First-principles data

interstitial Ga near the interface of a-SiO2 on a-InGaZnO4 (interface model 2), 2.3 Å into the amorphous SiO2 from interface 2, bonded to 5 O at charge +3, bonded to 1 O at charge +1; TASK (remark: one site in one model; shallow levels aren't counted; its depth differs with its charge); equilibrium trap charge state with EF at Ev of a-InGaZnO4 3 e; stable charge state with the Fermi level at the conduction band minimum of a-InGaZnO4 1 e
O vacancy with 2 neighboring O replaced by 2 N, near the a-Al2O3/a-InGaZnO4 interface, 0.6 Å into the amorphous Al2O3 from interface 1; HSE06 (remark: one site in one model; shallow levels aren't counted; involves a charge at which two N have bonded as N2 or its anion; includes a wider rearrangement of the stack); equilibrium trap charge state with EF at Ev of a-InGaZnO4 6 e